Computed values

Task: estimate the r2SCAN+rVV10 result for Hg3INaO3 (R-3, rhombohedral).
Answer: magnetic moment per atom 0.00 μB/atom

Q: What does r2SCAN+rVV10 give for Rb2AgFeCl6 (C2/m)?
A: The magnetic moment per atom is 0.00 μB/atom.

Task: estimate the r²SCAN result for Hf2Ta6N7 (hafnium tantalum nitride) (Fm-3m, cubic).
Answer: magnetic moment per atom 0.00 μB/atom

Task: estimate the r2SCAN+U result for Cs2MnO3 (cesium manganese oxide) (Cmcm, orthorhombic).
Answer: magnetic moment per atom 0.00 μB/atom

Task: estimate the PBE result for CuGe4P3 (R3m, rhombohedral).
Answer: magnetic moment per atom 0.00 μB/atom

Q: What does r2SCAN+U give for FeSc3O6 (R32)?
A: The magnetic moment per atom is 0.00 μB/atom.

Q: What does PBE give for Zr3TaSe6 (zirconium tantalum selenide) (P6322, hexagonal)?
A: The magnetic moment per atom is 0.00 μB/atom.

Task: estimate the r2SCAN+rVV10 result for MnOPU (P4/nmm, tetragonal).
Answer: magnetic moment per atom 0.00 μB/atom